| Compound | Space group | Theory | Remark | Lowest zone-centre optic mode frequency (negative when imaginary) [cm-1] |
|---|---|---|---|---|
| ZrCrGe (zirconium chromium germanide) | P-62m | DFT-PBEsol | - | 120.2 |
| Al1 As1 O4 | P2_1 | SevenNet-l3i5 (machine-learned potential) | - | -46.05 |
| Ta2WMn intermetallic | P4/mmm | DFT-r2SCAN | - | 102.5 |
| Cs2TeCl4Br2 | I4/mmm | DFT-PBEsol | - | 28.98 |
| Cr2AgS4 (chromium silver sulfide) | C2/m | DFT-PBEsol | - | 61.78 |
| Ru5AuGa6 intermetallic | Immm | PET-OMAD-S (machine-learned potential) | - | 89.11 |
| FeCoNi3 intermetallic | I4mm | PET-OMat-S (machine-learned potential) | - | 106.1 |
| MoPt3Cu2 intermetallic | P4/mmm | SevenNet-0 (machine-learned potential) | - | 42.81 |
| As1 B2 Nb4 Sn1 | P-6m2 | DFT-PBEsol | - | 90.82 |
| CsNa2H3 (cesium sodium hydride) | Immm | SevenNet-l3i5 (machine-learned potential) | - | 61.32 |
| YRhBi2 intermetallic | C2/m | PET-OMat-S (machine-learned potential) | - | 29.11 |
| As3 Ga3 In2 Sb2 | Imm2 | PET-OMat-S+D3(BJ) (machine-learned potential) | - | 37.95 |
| Ra2GeO4 | I4/mmm | DFT-PBEsol | doubtful: two programs disagree under PBEsol | 65.66 |
| Cu6Zn5Ge (copper zinc germanide) | P2/m | PET-OMat-S (machine-learned potential) | - | 80.83 |
| Y5Pd4Ga intermetallic | P4/mmm | DFT-PBEsol | - | 39.99 |
| Ni3Cu2Al5 | Cmmm | DFT-PBEsol | - | 43.80 |
| ZrWSi (zirconium tungsten silicide) | Pnma | PET-MAD-S 1.6 (machine-learned potential) | - | 111.9 |
| CuAlTe2 | Pm | PET-MAD-S 1.6+D3(BJ) (machine-learned potential) | - | 33.57 |
| Ti3MoGa2 | Cmmm | DFT-PBEsol | - | 99.57 |
| Mg6Ir2Rh intermetallic | P-3m1 | PET-OMAD-S (machine-learned potential) | - | 65.18 |
| Ir4Zn5 intermetallic | I4/mmm | PET-OMat-S (machine-learned potential) | - | 104.2 |
| HfPd4Zn5 intermetallic | P4/mmm | DFT-PBEsol | - | 58.78 |
| TaCo2Ni intermetallic | I-4m2 | DFT-PBEsol | - | 183.0 |
| KAsF6 | C2/m | DFT-PBEsol | - | -38.49 |